Simulation summary

With r2SCAN, we obtain for YbBe₁₃ in No. 226 an unscreened plasma frequency of 2.80 eV, a vF,rms of 3.74 ×10⁵ m/s and a ρλ of 25.3 ×10⁻¹⁶ Ω m².
With r²SCAN+U, we obtain for MnTeO₂ in No. 166 an unscreened plasma frequency of 4.15 eV, a vF,rms of 5.91 ×10⁵ m/s, a ρλ of 19.6 ×10⁻¹⁶ Ω m², a minimum plasma energy ħω_p of 1.68 eV, a largest principal value of ωp of 4.94 eV and a figure of merit ρλ along the optimal transport axis of 14.3 ×10⁻¹⁶ Ω m².
With r2SCAN, we obtain for CaZr₄Rh₅ in No. 123 an unscreened plasma frequency of 4.51 eV, a vF,rms of 4.62 ×10⁵ m/s, a ρλ of 11.8 ×10⁻¹⁶ Ω m², a minimum plasma energy ħω_p of 4.26 eV, a largest principal value of ωp of 4.63 eV and a figure of merit ρλ along the optimal transport axis of 10.7 ×10⁻¹⁶ Ω m².
Calculations on Sr₃Au₄ in No. 148 with r2SCAN yield an unscreened plasma frequency of 3.22 eV, a vF,rms of 5.09 ×10⁵ m/s, a ρλ of 25.6 ×10⁻¹⁶ Ω m², a minimum plasma energy ħω_p of 3.03 eV, a largest principal value of ωp of 3.58 eV and a figure of merit ρλ along the optimal transport axis of 21.4 ×10⁻¹⁶ Ω m².